Calculated properties

Calculations on orthorhombic ordered Cd0.75Hg0.25Te [Amm2] with Stillinger-Weber (force field) yield an E_mix (ref. CdTe and HgTe, both P42/mnm) of -0.338 meV/atom.
With MS-PBEl, we obtain for orthorhombic ordered Cd0.25Hg0.75Te [Amm2] an E_mix (ref. CdTe and HgTe, both P42/mnm) of 4.004 meV/atom.